* Ge$_2$SbGaTe$_5$ (space group P3m1), $\mathrm{Mg_{Ga}}$ defect, site fraction 1/4: DFT-LDA (remark: doubtful: it includes the strain energy of another functional's geometry) substitutional energy -0.96 eV
* Si$_3$CGe$_2$ (space group I-4m2), $\mathrm{P_{C}}$ defect, site fraction 1/5: SevenNet-l3i5 (machine-learned potential) substitutional energy -1.71 eV